DFT results

Crystal & Symmetry & System & Functional & Remark & Surface formation energy [J m⁻²] \\
\hline
TaNi3 & R-3m & (0001) surface, 19.2 Å film & HSE06 & doubtful: it includes the strain energy of another functional's geometry & 2.4 \\
Ta$_{2}$RuPt & No. 139 & (100) facet, 8.1 Å slab & PBEsol & - & 3.1 \\
Mg4Au3As & R-3m & (10-10) surface, 6.7 Å film & r2SCAN & doubtful: it includes the strain energy of another functional's geometry & 0.8 \\
ScIrSn & P-62m & (10-10) surface, 6.5 Å film & r2SCAN & - & 1.6 \\
Mg$_{2}$PdAu$_{6}$ & No. 12 & (010) facet, 3.9 Å slab & PET-OMat-S (machine-learned potential) & - & 1.0 \\
In$_{2}$F$_{3}$ & No. 12 & (010) facet, 8.6 Å slab & r2SCAN & - & 0.3 \\
Fe$_{5}$As & No. 65 & (010) facet, 17.8 Å slab & HSE06 & doubtful: it includes the strain energy of another functional's geometry & 2.5 \\
Fr$_{4}$HfTe$_{4}$ & No. 121 & (110) facet, 5.5 Å slab & HSE06 & doubtful: it includes the strain energy of another functional's geometry & 0.2 \\